Calculated properties

We ran optB88-vdW on HfW₃S₄O₄ [Cmmm, orthorhombic] (-0.75% biaxial strain parallel to (001)) and found that its theoretical band gap is 0.00 eV.
We ran PBE+D4 on Ga₂Al₂N₃As [P3m1, trigonal] (uniaxial [11-20] strain of +2%, laterally clamped) and found that its DOS within ~0.2 eV of EF is 0.158 states/eV per atom, its strain energy is 3.141 meV per atom and its tension-positive uniaxial stress is 4.075 GPa.
When a 2D slab of CdH₂O₂ is calculated with DFT (r2SCAN), the E_vac − E_CBM is 1.78 eV.
When PbVO₂Se [P4/mmm, tetragonal] is calculated with DFT-PBE, the calculated density is 7.594 g/cm3, the mean nearest-neighbour (NN) spacing is 2.262 Å, the lattice parameter along the a axis is 3.955 Å, the length of lattice vector c is 5.159 Å and the mean distance d_avg of the 4 nearest atoms from the V site is 1.978 Å.
We ran DFT-PBE on GeZrO₃ [Pm-3m, cubic] and found that its V/N is 14.0 Å³/atom.
We ran DFT-PBEsol on NaBiZr₂O₆ [P4mm, tetragonal] and found that its theoretical band gap is 2.80 eV.
We ran PET-OMat-S (machine-learned potential) on YP (yttrium phosphide) [Fm-3m, cubic] (remark: without LO-TO splitting) and found that its top zone-centre optical mode is 220 cm⁻¹.
When MoZrTiN₃ [P3m1, trigonal] is calculated with SevenNet-0 (machine-learned potential), the Hill shear modulus is 57.69 GPa, the VRH-averaged elastic modulus E is 160.5 GPa, the elastic stiffness c11 is 318.6 GPa, the elastic stiffness c12 is 197.0 GPa, the elastic stiffness c13 is 217.4 GPa and the elastic stiffness c33 is 308.2 GPa.
When SrRu₂As₂ [I4/mmm, tetragonal] (-1% [100] uniaxial strain) is calculated with DFT (LDA), the DOS within ~0.2 eV of EF is 0.340 states/eV per atom, the strain energy is 1.069 meV per atom and the tension-positive uniaxial stress is -1.472 GPa.
We ran SevenNet-0 (machine-learned potential) on MnSiN₂ (manganese silicon nitride) [Pna2₁, orthorhombic] (+3.6% biaxial strain parallel to (001)) and found that its strain energy is 27.33 meV per atom and its half-trace of the in-plane stress tensor (compression negative) is 10.49 GPa.
When CaSrTi2O6 [P4/mmm] is calculated with DFT-PBE, the calculated density is 4.425 g/cm3, the mean nearest-neighbour (NN) spacing is 2.110 Å, the lattice parameter along the a axis is 3.914 Å, the length of lattice vector c is 7.824 Å and the mean distance d_avg of the 12 nearest atoms from the Ca site is 2.747 Å.
We ran PBE+U on MnNbVO₆ [R3, rhombohedral] and found that its V/N is 13.2 Å³/atom.
When CsRbCu₂Hf₂N₄ [I-42m, tetragonal] (+1% biaxial strain parallel to (001)) is calculated with optB88-vdW, the V/N is 19.4 Å³/atom.
We ran PBE+U on MnSbO₃F [P2₁/c, monoclinic] and found that its lattice parameter along the a axis is 4.789 Å, its unit-cell edge length b is 4.818 Å, its length of lattice vector c is 13.66 Å and its lattice angle β of the conventional cell is 94.60 °.
When Ti₃C₂Si [P6₃/mmc, hexagonal] is calculated with WC, the DOS within ~0.4 eV of EF is 0.302 states/eV per atom.
We ran r2SCAN+D3(BJ) on Ti₂CS₂ [I4/mmm, tetragonal] (remark: doubtful) and found that its DOS within ~0.2 eV of EF is 0.150 states/eV per atom.